PdCrSbO6 [P42nm, #102] was studied in r²SCAN+U, where its EFG tensor eigenvalue Vzz for Cr equals 1.38 ×10²¹ V/m², its (Vxx − Vyy)/Vzz at the Cr site equals 0.49, its magnitude of the Cr quadrupole coupling constant equals 5.00 MHz, its max. NQR freq. (Cr) equals 2.60 MHz, its EFG tensor eigenvalue Vzz for Sb equals -5.63 ×10²¹ V/m² and its (Vxx − Vyy)/Vzz at the Sb site equals 0.86.
Within r2SCAN, La6AgIn [I4/mmm, #139] is found to have an EFG tensor eigenvalue Vzz for Ag of -2.63 ×10²¹ V/m², a (Vxx − Vyy)/Vzz at the Ag site of 0.00, an EFG tensor eigenvalue Vzz for In of -5.37 ×10²¹ V/m², a (Vxx − Vyy)/Vzz at the In site of 0.00, a magnitude of the In quadrupole coupling constant of 100 MHz and a max. NQR freq. (In) of 16.7 MHz.
AcPtSn2 [Cmcm, #63] was studied in r2SCAN, where its EFG tensor eigenvalue Vzz for Ac equals 11.8 ×10²¹ V/m² and its (Vxx − Vyy)/Vzz at the Ac site equals 0.42.
Within r²SCAN+rVV10, Cu2SnTe3 [Fdd2, #43] is found to have an EFG tensor eigenvalue Vzz for Sn of -8.71 ×10²¹ V/m² and a (Vxx − Vyy)/Vzz at the Sn site of 0.73.
Within r²SCAN+rVV10, Rb2MnSnS4 [I-4, #82] is found to have an EFG tensor eigenvalue Vzz for Mn of 5.85 ×10²¹ V/m², a (Vxx − Vyy)/Vzz at the Mn site of 0.00, a magnitude of the Mn quadrupole coupling constant of 46.7 MHz, a max. NQR freq. (Mn) of 14.0 MHz, an EFG tensor eigenvalue Vzz for Sn of 6.08 ×10²¹ V/m² and a (Vxx − Vyy)/Vzz at the Sn site of 0.00.
BaSc2Pt9 [R-3m, #166] was studied in r2SCAN, where its EFG tensor eigenvalue Vzz for Ba equals 10.4 ×10²¹ V/m², its (Vxx − Vyy)/Vzz at the Ba site equals 0.00, its magnitude of the Ba quadrupole coupling constant equals 59.3 MHz, its max. NQR freq. (Ba) equals 29.7 MHz, its EFG tensor eigenvalue Vzz for Sc equals -0.07 ×10²¹ V/m² and its (Vxx − Vyy)/Vzz at the Sc site equals 0.00.
Hf4InAlN2 [P-6m2, #187] was studied in r2SCAN, where its EFG tensor eigenvalue Vzz for In equals -21.6 ×10²¹ V/m², its (Vxx − Vyy)/Vzz at the In site equals 0.00, its magnitude of the In quadrupole coupling constant equals 403 MHz, its max. NQR freq. (In) equals 67.2 MHz, its EFG tensor eigenvalue Vzz for Al equals -4.54 ×10²¹ V/m² and its (Vxx − Vyy)/Vzz at the Al site equals 0.00.
Within r²SCAN+U, GaAlCrF6 [C2] is found to have an EFG tensor eigenvalue Vzz for Ga of 2.73 ×10²¹ V/m², a (Vxx − Vyy)/Vzz at the Ga site of 0.02, a magnitude of the Ga quadrupole coupling constant of 11.3 MHz, a max. NQR freq. (Ga) of 5.64 MHz, an EFG tensor eigenvalue Vzz for Al of 0.42 ×10²¹ V/m² and a (Vxx − Vyy)/Vzz at the Al site of 0.22.
Within r²SCAN+rVV10, K4PbCl6 [R-3c] is found to have an EFG tensor eigenvalue Vzz for Pb of -1.75 ×10²¹ V/m², a (Vxx − Vyy)/Vzz at the Pb site of 0.00, an EFG tensor eigenvalue Vzz for Cl of 3.72 ×10²¹ V/m², a (Vxx − Vyy)/Vzz at the Cl site of 0.35, a magnitude of the Cl quadrupole coupling constant of 7.36 MHz and a max. NQR freq. (Cl) of 3.75 MHz.
Cs3ZrF7 [Cm] was studied in r2SCAN, where its EFG tensor eigenvalue Vzz for Zr equals 3.66 ×10²¹ V/m², its (Vxx − Vyy)/Vzz at the Zr site equals 0.43, its magnitude of the Zr quadrupole coupling constant equals 15.6 MHz and its max. NQR freq. (Zr) equals 4.52 MHz.
Pd2Cu4Au5 [P-1] was studied in r2SCAN, where its EFG tensor eigenvalue Vzz for Pd equals -1.14 ×10²¹ V/m², its (Vxx − Vyy)/Vzz at the Pd site equals 0.87, its magnitude of the Pd quadrupole coupling constant equals 18.1 MHz and its max. NQR freq. (Pd) equals 4.90 MHz.
Within r2SCAN, NaZnInF4 [P21/m, #11] is found to have an EFG tensor eigenvalue Vzz for Na of 0.91 ×10²¹ V/m², a (Vxx − Vyy)/Vzz at the Na site of 0.47, a magnitude of the Na quadrupole coupling constant of 2.30 MHz, a max. NQR freq. (Na) of 1.19 MHz, an EFG tensor eigenvalue Vzz for Zn of 5.49 ×10²¹ V/m² and a (Vxx − Vyy)/Vzz at the Zn site of 0.72.
Within r2SCAN, TiNi14Al [P4/mmm, #123] is found to have an EFG tensor eigenvalue Vzz for Ti of -1.33 ×10²¹ V/m², a (Vxx − Vyy)/Vzz at the Ti site of 0.00, a magnitude of the Ti quadrupole coupling constant of 7.92 MHz, a max. NQR freq. (Ti) of 1.70 MHz and an EFG tensor eigenvalue Vzz for Al of 0.02 ×10²¹ V/m².
Ti4CuZn5 [P4/mmm, #123] was studied in r2SCAN, where its EFG tensor eigenvalue Vzz for Cu equals 0.73 ×10²¹ V/m², its (Vxx − Vyy)/Vzz at the Cu site equals 0.00, its magnitude of the Cu quadrupole coupling constant equals 3.86 MHz and its max. NQR freq. (Cu) equals 1.93 MHz.
Within r²SCAN+U, TlCrPuO6 [P-31c, #163] is found to have an EFG tensor eigenvalue Vzz for Tl of -1.22 ×10²¹ V/m², a (Vxx − Vyy)/Vzz at the Tl site of 0.00, an EFG tensor eigenvalue Vzz for Cr of -0.70 ×10²¹ V/m², a (Vxx − Vyy)/Vzz at the Cr site of 0.00, a magnitude of the Cr quadrupole coupling constant of 2.54 MHz and a max. NQR freq. (Cr) of 1.27 MHz.
LaAc3Cr4O12 [Pm] was studied in r²SCAN+U, where its EFG tensor eigenvalue Vzz for La equals -8.89 ×10²¹ V/m², its (Vxx − Vyy)/Vzz at the La site equals 0.10, its magnitude of the La quadrupole coupling constant equals 44.3 MHz and its max. NQR freq. (La) equals 9.48 MHz.
LaScNi2Si2 [P-3m1] was studied in r2SCAN, where its EFG tensor eigenvalue Vzz for La equals -7.63 ×10²¹ V/m², its (Vxx − Vyy)/Vzz at the La site equals 0.00, its magnitude of the La quadrupole coupling constant equals 38.0 MHz, its max. NQR freq. (La) equals 8.14 MHz, its EFG tensor eigenvalue Vzz for Sc equals 1.71 ×10²¹ V/m² and its (Vxx − Vyy)/Vzz at the Sc site equals 0.00.
Within r2SCAN, KPaVO5 [C2/c, #15] is found to have an EFG tensor eigenvalue Vzz for K of 3.00 ×10²¹ V/m², a (Vxx − Vyy)/Vzz at the K site of 0.80, a magnitude of the K quadrupole coupling constant of 4.37 MHz, a max. NQR freq. (K) of 2.41 MHz, an EFG tensor eigenvalue Vzz for V of 5.55 ×10²¹ V/m² and a (Vxx − Vyy)/Vzz at the V site of 0.69.
Within r2SCAN, ordered Hf0.5Zr0.5Ge2 [Amm2, #38] is found to have an EFG tensor eigenvalue Vzz for Hf of -2.97 ×10²¹ V/m², a (Vxx − Vyy)/Vzz at the Hf site of 0.04, a magnitude of the Hf quadrupole coupling constant of 242 MHz, a max. NQR freq. (Hf) of 51.9 MHz, an EFG tensor eigenvalue Vzz for Zr of -1.78 ×10²¹ V/m² and a (Vxx − Vyy)/Vzz at the Zr site of 0.65.
Within r²SCAN+rVV10, C11H13BrO2Se [Cc, #9] is found to have an EFG tensor eigenvalue Vzz for Se of -53.7 ×10²¹ V/m², a (Vxx − Vyy)/Vzz at the Se site of 0.55, an EFG tensor eigenvalue Vzz for Br of 67.5 ×10²¹ V/m², a (Vxx − Vyy)/Vzz at the Br site of 0.00, a magnitude of the Br quadrupole coupling constant of 504 MHz and a max. NQR freq. (Br) of 252 MHz.
Ag2CuRhF6 [P21/c, #14] was studied in r2SCAN, where its EFG tensor eigenvalue Vzz for Ag equals -2.81 ×10²¹ V/m², its (Vxx − Vyy)/Vzz at the Ag site equals 0.48, its EFG tensor eigenvalue Vzz for Cu equals 0.26 ×10²¹ V/m², its (Vxx − Vyy)/Vzz at the Cu site equals 0.33, its magnitude of the Cu quadrupole coupling constant equals 1.39 MHz and its max. NQR freq. (Cu) equals 0.707 MHz.
YAgTe2 [P3m1] was studied in r²SCAN+rVV10, where its EFG tensor eigenvalue Vzz for Ag equals -3.23 ×10²¹ V/m², its (Vxx − Vyy)/Vzz at the Ag site equals 0.00, its EFG tensor eigenvalue Vzz for Y equals 0.86 ×10²¹ V/m² and its (Vxx − Vyy)/Vzz at the Y site equals 0.00.
Within r2SCAN, Sr2MgRhO6 [I4/m, #87] is found to have an EFG tensor eigenvalue Vzz for Sr of -2.74 ×10²¹ V/m², a (Vxx − Vyy)/Vzz at the Sr site of 0.00, a magnitude of the Sr quadrupole coupling constant of 20.2 MHz, a max. NQR freq. (Sr) of 3.37 MHz, an EFG tensor eigenvalue Vzz for Mg of 0.155 ×10²¹ V/m² and a (Vxx − Vyy)/Vzz at the Mg site of 0.00.
Within r2SCAN, ordered Zr0.5Ti1.5Ru [P4/mmm, #123] is found to have an EFG tensor eigenvalue Vzz for Zr of -1.48 ×10²¹ V/m², a (Vxx − Vyy)/Vzz at the Zr site of 0.00, a magnitude of the Zr quadrupole coupling constant of 6.30 MHz and a max. NQR freq. (Zr) of 1.89 MHz.
SrRu2Ga2B [P4/mmm, #123] was studied in r2SCAN, where its EFG tensor eigenvalue Vzz for B equals 1.88 ×10²¹ V/m², its (Vxx − Vyy)/Vzz at the B site equals 0.00, its magnitude of the B quadrupole coupling constant equals 1.85 MHz and its max. NQR freq. (B) equals 0.923 MHz.
Within r2SCAN, Zr4RuRh3 [I4/mmm, #139] is found to have an EFG tensor eigenvalue Vzz for Zr of 1.85 ×10²¹ V/m², a (Vxx − Vyy)/Vzz at the Zr site of 0.31, a magnitude of the Zr quadrupole coupling constant of 7.88 MHz, a max. NQR freq. (Zr) of 2.32 MHz, an EFG tensor eigenvalue Vzz for Ru of 0.50 ×10²¹ V/m² and a (Vxx − Vyy)/Vzz at the Ru site of 0.00.
Within r2SCAN, K2Ga2O(BO3)2 [P321, #150] is found to have an EFG tensor eigenvalue Vzz for B of 2.63 ×10²¹ V/m², a (Vxx − Vyy)/Vzz at the B site of 0.01, a magnitude of the B quadrupole coupling constant of 2.58 MHz and a max. NQR freq. (B) of 1.29 MHz.
GeSb3Te6 [P21/m, #11] was studied in r²SCAN+rVV10, where its EFG tensor eigenvalue Vzz for Ge equals -3.95 ×10²¹ V/m², its (Vxx − Vyy)/Vzz at the Ge site equals 0.16, its magnitude of the Ge quadrupole coupling constant equals 18.7 MHz and its max. NQR freq. (Ge) equals 3.11 MHz.
Within r2SCAN, Ca3In2Ge3O12 [Ia-3d] is found to have an EFG tensor eigenvalue Vzz for Ca of -2.38 ×10²¹ V/m², a (Vxx − Vyy)/Vzz at the Ca site of 0.20, a magnitude of the Ca quadrupole coupling constant of 2.35 MHz, a max. NQR freq. (Ca) of 0.502 MHz, an EFG tensor eigenvalue Vzz for In of 1.96 ×10²¹ V/m² and a (Vxx − Vyy)/Vzz at the In site of 0.00.
Mg5Zn6Al [Immm, #71] was studied in r2SCAN, where its EFG tensor eigenvalue Vzz for Al equals 0.27 ×10²¹ V/m², its (Vxx − Vyy)/Vzz at the Al site equals 0.63, its magnitude of the Al quadrupole coupling constant equals 0.960 MHz and its max. NQR freq. (Al) equals 0.270 MHz.
BaPt [Cmcm, #63] was studied in r2SCAN, where its EFG tensor eigenvalue Vzz for Ba equals -4.70 ×10²¹ V/m², its (Vxx − Vyy)/Vzz at the Ba site equals 0.27, its magnitude of the Ba quadrupole coupling constant equals 26.8 MHz and its max. NQR freq. (Ba) equals 13.6 MHz.
HoCrO4 [I4122] was studied in r²SCAN+U, where its EFG tensor eigenvalue Vzz for Cr equals 10.6 ×10²¹ V/m², its (Vxx − Vyy)/Vzz at the Cr site equals 0.31, its magnitude of the Cr quadrupole coupling constant equals 38.6 MHz, its max. NQR freq. (Cr) equals 19.6 MHz, its EFG tensor eigenvalue Vzz for O equals -4.23 ×10²¹ V/m² and its (Vxx − Vyy)/Vzz at the O site equals 0.98.